First-principles data

gas-phase dissociative electron attachment e⁻ + Si(OH)(OtBu)2 → Si(OtBu)2 + OH⁻ | r2SCAN-D4//ωB97X-D3(BJ) (remark: not checked against measurements) | reaction threshold energy from thermochemistry at 0 K 2.02 eV